## NbZn2 [Fd-3m]
GGA-PBE results
shear modulus (Hill average): 85.86 GPa
Young's modulus (Hill average): 214.4 GPa
elastic constant C11: 264.8 GPa
elastic constant C12: 81.04 GPa
elastic constant C44: 82.06 GPa
Poisson's ratio (Hill average): 0.249

## trigonal HfTiRuN3 (hafnium titanium ruthenium nitride) [P3m1]
PET-OMAD-S (machine-learned potential) results
elastic constant C44: 159.6 GPa
Poisson's ratio (Hill average): 0.253
longitudinal speed of sound in a polycrystal: 6.756 km/s
transverse speed of sound in a polycrystal: 3.886 km/s
elastic Debye temperature: 595.4 K